TaN [P6̄2m, No. 189], migration of the fluorine interstitial, F replacing and ejecting N, fastest direction, almost isotropic, under 1 bar of F₂, assuming dilute solution and no compound | RPBE + harmonic transition-state theory on rescaled r2SCAN geometries and vibrations (remark: not checked against measurements; a lower path may have been missed) | log10 of the permeability in atoms/(m s) (400 °C) -9.8 | log10 of the permeability in atoms/(m s) (800 °C) 0.7